First-principles data

tetragonal NaTaO3 (P4/mbm, No. 127) | HSE06 | theoretical band gap: 3.80 eV; vs measured: NaTaO3 (perovskite): band gap 4.0 eV (approximate value)
KCuZrS3 (Cmcm, No. 63) | r2SCAN | bulk modulus: 44 GPa
AgZn2InTe4 (I-4, No. 82) | HSE06+D3 | formation energy: -0.41 eV/atom
LiTi3N4 (Cmmm) | r2SCAN | shear modulus: 193 GPa | Young's modulus: 457 GPa
Ni2V4O9 (Cc) | HSE06, on the structure from r2SCAN+U | electronic permittivity: 6.66
BaSbTe3 (P2_12_12_1, No. 19) | r2SCAN | net magnetic moment: 0.00 μB/atom
Zr2Ni6Cu (C2/m, No. 12), (26-1) face, no spin | r2SCAN | surface energy: 2.33 J/m2
HgZn2Te3 (Cc) | r2SCAN+rVV10 | bulk modulus: 49 GPa